Computed values

formula & case & method & remark & NQCC C_Q for ¹⁷O [MHz] \\
\hline
amorphous multicomponent oxide with In, Ga and Zn cations in a mole ratio of 3:2:1 & O atom (bonded to 2 In, 1 Ga and 1 Zn at 1.82 to 2.52 Å), no defects, quench #7 & r2SCAN with semicore states & such values missed their lab check; a learned potential made the glass & -3.02 \\